* ordered MnCo2Si0.5Ge0.5 (space group P4/mmm), (001) biaxial strain, ε = -1%: PBEsol cell volume per atom 10.9 Å^3/atom
* Mg2PtO4 (space group Cmmm): MACE-MPA-0 (machine-learned potential) polycrystalline shear modulus in the Voigt-Reuss-Hill approximation 54.93 GPa, Young's modulus E in the Hill approximation 141.1 GPa, VRH Poisson's ratio 0.284, aggregate compressional wave velocity VP 5.363 km/s, aggregate shear-wave velocity VS 2.943 km/s, elastic-constant Debye temperature TD 432.6 K
* Na2PbBr4 (space group C2/m): r²SCAN directionally averaged hole effective mass (harmonic mean) 0.759 m0
* InY2Pd3 (space group P4/mmm): HSE06 (remark: doubtful: the k-mesh, or the interpolation on it, may be too coarse) DOS near EF (about ±0.2 eV) 0.442 states/eV per atom
* LaNi5 (space group P6/mmm), on the lattice of PuNi5: PBEsol+DMFT largest persistent d-electron local moment in the paramagnet 0.173 Bohr magnetons, maximum instantaneous local moment of a d shell 1.029 Bohr magnetons, quasiparticle mass enhancement 1.736
* Sc5RuPd4 (space group P4/mmm): HSE06 lowest zone-center optical phonon frequency (negative if imaginary) 50.28 cm-1
* Sn3Te4 (space group R-3m), +1.5% (0001) biaxial strain, out-of-plane dimension fixed: HSE06 theoretical energy gap 0.00 eV
* CaFeRhP2 (space group F222), ordered variant in F222: r²SCAN ΔHf -0.89 eV per atom
* Ca2LiIn3Al4 (space group P-4m2): mBEEF ΔHf -0.25 eV per atom
* SiSTe (space group P2/m): PBEsol DOS near EF (about ±0.2 eV) 0.180 states/eV per atom
* LaCdPb (space group P63mc): PET-MAD-S 1.6 (machine-learned potential) bulk modulus B0 55 GPa
* MgSc2HfO6 (space group R3): AM05 cell volume per atom 11.6 Å^3/atom
* germanium diselenide (GeSe2) (space group Fdd2), (100) biaxial strain, ε = -2.4%: PET-OMat-S+D3(BJ) (machine-learned potential) cell volume per atom 28.0 Å^3/atom
* Ti3Pt2NiSi3 (space group Imm2): r²SCAN (remark: doubtful) directionally averaged hole effective mass (harmonic mean) 1.129 m0
* LaHO2 (space group P2_1/m): PBEsol crystal density 5.459 g/cm³, nearest-neighbor distance averaged over all atoms 1.680 Å, lattice parameter a 4.407 Å, b lattice parameter 3.901 Å, cell parameter along the c axis 6.367 Å, lattice angle β of the conventional cell 107.2 degrees [experimental value: density 5360 kg/m³ (monoclinic)]
* Ti3VFe4 (space group P4/mmm): AM05 DOS near EF (about ±0.2 eV) 0.841 states/eV per atom